Calculated properties

AsTeI (P3m1); optB86b-vdW; net magnetic moment μ 0.00 μ_B/atom
HfReSi (P-62m); r2SCAN, for the best-conducting or the mean polarisation; energy of the first plasmon for the polarisation of highest conductivity or averaged over polarisations 21.81 eV
HfRuSn (P-62m); r²SCAN; V/N 18.4 Å^3/atom
Ag2ZnSnS4 (I-42m); r2SCAN+rVV10, averaged at 300 K; average effective mass of holes 0.86 m₀
Na2Li3Hg3 (P63/mcm); r2SCAN+rVV10; V/N 22.0 Å^3/atom
Ag3SnF7 (Cm); r²SCAN; V/N 14.3 Å^3/atom
NaLiCu2O4 (P-1); r²SCAN; V/N 10.4 Å^3/atom
BiHfOF5 (P21/m); r²SCAN; calculated smallest direct gap 4.69 eV
potassium hexafluoroarsenate (KAsF6) (R-3); r2SCAN, of the electrons alone, at long wavelengths; Δn 0.001; real part of the refractive index 1.384
Ra2BiNbO6 (R-3); r²SCAN; V/N 16.3 Å^3/atom
Mg6PtCd2 (P-62m); r²SCAN; E_f -0.31 eV per atom
Li4SrSb2 (R-3m); r²SCAN; V/N 23.4 Å^3/atom
BaIn2Te4 (Cccm); r2SCAN+rVV10; V/N 37.8 Å^3/atom
Cs4Ag3Cl3 (R-3m); vdW-DF-cx; E_f -1.25 eV per atom
ReOs (Pmma); r²SCAN; V/N 14.3 Å^3/atom
Ca2TiO4 (Pmc2_1); r²SCAN; E_f -3.34 eV per atom
K2TlAgF6 (R3); r²SCAN; net magnetic moment μ 0.00 μ_B/atom
NaNi2As2 (I4/mmm); r²SCAN; ρ 6.00 g cm⁻³; decomposition energy ΔEd (compound minus competing phases) -4 meV per atom; atomization energy per atom 3.62 eV per atom; DOS at EF 0.55 per eV per atom
CuGa2Si2As5 (C2); HSE06; calculated smallest direct gap 1.36 eV; ρ 4.89 g cm⁻³; decomposition energy ΔEd (compound minus competing phases) 1 meV per atom
LiBaSn3 (I-4m2); r²SCAN; V/N 30.1 Å^3/atom
Cu2CoRhO4 (P2/m); r²SCAN; ρ 6.83 g cm⁻³; decomposition energy ΔEd (compound minus competing phases) 15 meV per atom; atomization energy per atom 4.61 eV per atom
sodium trifluorostannate (NaSnF3) (R3c); PBEsol; V/N 16.8 Å^3/atom
ThIrSi (P63/mmc); PBEsol; net magnetic moment μ 0.00 μ_B/atom
SrLaAlO4 (I4mm); r²SCAN (remark: without LO-TO splitting); top zone-centre optical mode 659 cm^-1
anti-litharge copper(I) iodide; DD-r2SCANH with spin-orbit coupling; excess of the smallest direct bandgap over the fundamental bandgap at the DD-r2SCANH level 0.00 eV
HgVAsO6 (P3); r2SCAN+rVV10; ρ 6.83 g cm⁻³; decomposition energy ΔEd (compound minus competing phases) 59 meV per atom; atomization energy per atom 4.46 eV per atom
actinium bromide (AcBr3) (P6_3/m), temperature: 300; Boltzmann equation in PET-MAD, on a structure that the potential relaxed and DFT didn't; κC/(κP + κC) at 300 K (phonon BTE, ML potential) 13 %; four-phonon scattering fraction for heat-carrying phonons at 300 K (BTE, MLIP) 11 %; phonon mean-free-path at a normalised accumulated thermal conductivity of 0.5 at 300 K (Peierls–Boltzmann equation, ML interatomic potential) 14.7 nm
GaSeCl (P2_1/m); r2SCAN+D4; net magnetic moment μ 0.00 μ_B/atom
YSiBr (P-3m1), wavelength: 633, thickness: 10; PBE, from the optical spectrum; Drude plasma energy ħω_p 3.76 eV
silver selenate (Ag2SeO4) (P31m); HSE06; calculated energy band gap 2.41 eV
Li2CaSn2 (I4/mmm); PBE; ρ 3.93 g cm⁻³; decomposition energy ΔEd (compound minus competing phases) 46 meV per atom; atomization energy per atom 2.74 eV per atom; DOS at EF 0.43 per eV per atom
Zn4TeO7 (F-43m); HSE06; calculated smallest direct gap 1.67 eV; ρ 5.29 g cm⁻³; decomposition energy ΔEd (compound minus competing phases) 120 meV per atom